K on Li's site in K2LiAlP2 (space group Ibam) (in the growth that favours it most) was studied in r²SCAN with HSE06 band edges, where its formation energy with Fermi level in mid gap equals 1.27 eV.